Computed values

hexagonal CaInGa [P63mc, hexagonal] / r²SCAN / mean Bader charge on calcium atoms: 1.33 e / mean Bader charge on indium atoms: -0.56 e / mean Bader charge on gallium atoms: -0.78 e
tetragonal Fe4Pd5Pt4 [I4/m, tetragonal] / r²SCAN / mean Bader charge on iron atoms: 0.88 e / mean Bader charge on palladium atoms: -0.28 e / mean Bader charge on platinum atoms: -0.53 e
rhombohedral Na4MnPu3Se8 [R-3m, rhombohedral] / r2SCAN+rVV10 / mean Bader charge on sodium atoms: 0.86 e / mean Bader charge on manganese atoms: 1.22 e / mean Bader charge on plutonium atoms: 1.77 e / mean Bader charge on selenium atoms: -1.24 e
monoclinic ZrTaSe4 [P2/m, monoclinic] / r2SCAN+rVV10 / mean Bader charge on zirconium atoms: 1.93 e / mean Bader charge on tantalum atoms: 1.79 e / mean Bader charge on selenium atoms: -0.93 e